{"formula": "bct Si", "sg": "I4/mmm", "experiment": "Si (phase not stated): hole mobility 500 cm²/(V s) (300 K, pure, intrinsic), hole mobility 480 cm²/(V s) (300 K, heavy holes)", "xc": "PBEsol on HSE06 bands + SOC", "remark": "doubtful", "hole mobility within the (001) plane at room temperature [cm² V⁻¹ s⁻¹]": 946.6, "out-of-plane (c-axis) hole mobility at room temperature [cm² V⁻¹ s⁻¹]": 516.2, "hole mobility along the stress direction at room temperature [cm² V⁻¹ s⁻¹]": 516.2, "average μh normal to the stress axis at room temperature [cm² V⁻¹ s⁻¹]": 946.6}
{"formula": "TiSi2C3", "sg": "P3m1", "case": "at 20 GPa", "xc": "PBEsol on HSE06 bands + SOC", "remark": "doubtful", "hole mobility within the (001) plane at room temperature [cm² V⁻¹ s⁻¹]": 226.8}
{"formula": "ScIn2N3", "sg": "P-3m1", "xc": "PBEsol on HSE06 bands + SOC", "hole mobility within the (001) plane at room temperature [cm² V⁻¹ s⁻¹]": 161.1, "out-of-plane (c-axis) hole mobility at room temperature [cm² V⁻¹ s⁻¹]": 46.14, "mean μp within the strained plane at room temperature [cm² V⁻¹ s⁻¹]": 161.1, "μh (300 K, perpendicular to the strained plane) [cm² V⁻¹ s⁻¹]": 46.14}
{"formula": "InAlN2", "sg": "P3m1", "xc": "PBEsol on HSE06 bands + SOC", "hole mobility within the (001) plane at room temperature [cm² V⁻¹ s⁻¹]": 48.69, "out-of-plane (c-axis) hole mobility at room temperature [cm² V⁻¹ s⁻¹]": 0.515, "hole mobility along the stress direction at room temperature [cm² V⁻¹ s⁻¹]": 0.515, "average μh normal to the stress axis at room temperature [cm² V⁻¹ s⁻¹]": 48.69}
{"formula": "GaAl2N3", "sg": "P3m1", "xc": "PBEsol on HSE06 bands + SOC", "hole mobility within the (001) plane at room temperature [cm² V⁻¹ s⁻¹]": 50.50, "out-of-plane (c-axis) hole mobility at room temperature [cm² V⁻¹ s⁻¹]": 2.498, "hole mobility along the stress direction at room temperature [cm² V⁻¹ s⁻¹]": 2.498, "average μh normal to the stress axis at room temperature [cm² V⁻¹ s⁻¹]": 50.50}
{"formula": "GeSi7", "sg": "P-4m2", "xc": "PBEsol on HSE06 bands + SOC", "hole mobility within the (001) plane at room temperature [cm² V⁻¹ s⁻¹]": 764.5, "out-of-plane (c-axis) hole mobility at room temperature [cm² V⁻¹ s⁻¹]": 761.0, "hole mobility along the stress direction at room temperature [cm² V⁻¹ s⁻¹]": 761.0, "average μh normal to the stress axis at room temperature [cm² V⁻¹ s⁻¹]": 764.5}
{"formula": "SrIn2P2", "sg": "R-3m", "xc": "PBEsol on HSE06 bands + SOC", "remark": "doubtful", "hole mobility within the (001) plane at room temperature [cm² V⁻¹ s⁻¹]": 216.7}
{"formula": "Zn2GeSiN4", "sg": "I-4", "xc": "PBEsol on HSE06 bands + SOC", "hole mobility within the (001) plane at room temperature [cm² V⁻¹ s⁻¹]": 21.88, "out-of-plane (c-axis) hole mobility at room temperature [cm² V⁻¹ s⁻¹]": 17.10, "mean μp within the strained plane at room temperature [cm² V⁻¹ s⁻¹]": 21.88, "μh (300 K, perpendicular to the strained plane) [cm² V⁻¹ s⁻¹]": 17.10}
{"formula": "Ca2SSe", "sg": "P4/mmm", "xc": "PBEsol on HSE06 bands + SOC", "hole mobility within the (001) plane at room temperature [cm² V⁻¹ s⁻¹]": 39.56, "out-of-plane (c-axis) hole mobility at room temperature [cm² V⁻¹ s⁻¹]": 30.45, "mean μp within the strained plane at room temperature [cm² V⁻¹ s⁻¹]": 39.56, "μh (300 K, perpendicular to the strained plane) [cm² V⁻¹ s⁻¹]": 30.45}
{"formula": "Al3PSb2", "sg": "I-4m2", "xc": "PBEsol on HSE06 bands + SOC", "hole mobility within the (001) plane at room temperature [cm² V⁻¹ s⁻¹]": 1020, "out-of-plane (c-axis) hole mobility at room temperature [cm² V⁻¹ s⁻¹]": 537.6, "mean μp within the strained plane at room temperature [cm² V⁻¹ s⁻¹]": 1020, "μh (300 K, perpendicular to the strained plane) [cm² V⁻¹ s⁻¹]": 537.6}
{"formula": "magnesium germanium nitride", "sg": "R-3m", "xc": "PBEsol on HSE06 bands + SOC", "hole mobility within the (001) plane at room temperature [cm² V⁻¹ s⁻¹]": 100.2, "out-of-plane (c-axis) hole mobility at room temperature [cm² V⁻¹ s⁻¹]": 19.56, "mean μp within the strained plane at room temperature [cm² V⁻¹ s⁻¹]": 59.88, "μh (300 K, perpendicular to the strained plane) [cm² V⁻¹ s⁻¹]": 100.2}
{"formula": "tungsten ditelluride", "sg": "R3m", "xc": "PBEsol on HSE06 bands + SOC", "hole mobility within the (001) plane at room temperature [cm² V⁻¹ s⁻¹]": 786.7, "out-of-plane (c-axis) hole mobility at room temperature [cm² V⁻¹ s⁻¹]": 3.816, "mean μp within the strained plane at room temperature [cm² V⁻¹ s⁻¹]": 786.7, "μh (300 K, perpendicular to the strained plane) [cm² V⁻¹ s⁻¹]": 3.816}